Calculations on a single Cl atom inserted into amorphous Ti42C17N41 (avg. over cells, lowest-energy site occupancy 1/2, equilibrium with Cl2 (ideal gas)) with r²SCAN (remark: not checked against measurements; a site's energy may be too low, if the glass itself settled; a most stable site has a host atom moved to another place, and a lower one may have been missed; a learned potential made the glass) yield a log10 of the gas pressure in bar (25 °C) of -48.0, a log10 of the gas pressure in bar (100 °C) of -36.5 and a log10 of the gas pressure in bar (400 °C) of -16.4.
Calculations on an extra H atom in amorphous Cu60Zr40 (mean over cells, most stable site half filled in equilibrium with ideal H2 gas) with PBEsol on rescaled r2SCAN geometries (remark: the same calculation in r2SCAN missed its lab check on diffusion barriers; a learned potential made the glass) yield a log10 of the gas pressure in bar (25 °C) of -25.1, a log10 of the gas pressure in bar (100 °C) of -18.7 and a log10 of the gas pressure in bar (400 °C) of -7.2.
Calculations on a single N atom inserted into amorphous W2C (avg. over cells, lowest-energy site occupancy 1/2, equilibrium with N2 (ideal gas)) with RPBE on rescaled r2SCAN geometries (remark: not checked against measurements; a most stable site has a host atom moved to another place, and a lower one may have been missed; a learned potential made the glass) yield a log10 of the gas pressure in bar (25 °C) of -13.2, a log10 of the gas pressure in bar (100 °C) of -8.7 and a log10 of the gas pressure in bar (400 °C) of -0.7.
Calculations on a single F atom inserted into amorphous W2C (avg. over cells, lowest-energy site occupancy 1/2, equilibrium with F2 (ideal gas)) with r²SCAN (remark: not checked against measurements; the glass itself settled at a site, which makes this unsure; a most stable site has a host atom moved to another place, and a lower one may have been missed; the search's rougher settings may have chosen the wrong site or path; a learned potential made the glass) yield a log10 of the gas pressure in bar (25 °C) of -61.6, a log10 of the gas pressure in bar (100 °C) of -47.5 and a log10 of the gas pressure in bar (400 °C) of -22.6.
With PBEsol on rescaled r2SCAN geometries, we obtain for a single O atom inserted into amorphous MoN (averaged over cells, most stable site half occupied in equilibrium with ideal triplet O2 gas) (remark: not checked against measurements; a most stable site has a host atom moved to another place, and a lower one may have been missed; a learned potential made the glass) a log10 of the gas pressure in bar (25 °C) of -94.9.
With r²SCAN, we obtain for an extra F atom in amorphous Ta36Si14N50 (mean over cells, most stable site half filled in equilibrium with ideal F2 gas) (remark: not checked against measurements; a cell of the glass isn't fully settled; a most stable site has a host atom moved to another place, and a lower one may have been missed; a learned potential made the glass) a log10 of the gas pressure in bar (25 °C) of -130.2, a log10 of the gas pressure in bar (100 °C) of -102.3 and a log10 of the gas pressure in bar (400 °C) of -52.9.
With RPBE on rescaled r2SCAN geometries, we obtain for a single He atom inserted into amorphous WN (mean over cells, most stable site half filled in equilibrium with ideal He gas) (remark: not checked against measurements; a learned potential made the glass) a log10 of the gas pressure in bar (25 °C) of 22.8, a log10 of the gas pressure in bar (100 °C) of 19.4 and a log10 of the gas pressure in bar (400 °C) of 13.4.
Calculations on a single O atom inserted into amorphous TiB2 (averaged over cells, most stable site half occupied in equilibrium with ideal triplet O2 gas) with PBEsol on rescaled r2SCAN geometries (remark: not checked against measurements; the glass itself settled at a site, which makes this unsure; a most stable site has a host atom moved to another place, and a lower one may have been missed; a learned potential made the glass) yield a log10 of the gas pressure in bar (25 °C) of -114.2, a log10 of the gas pressure in bar (100 °C) of -89.3 and a log10 of the gas pressure in bar (400 °C) of -45.2.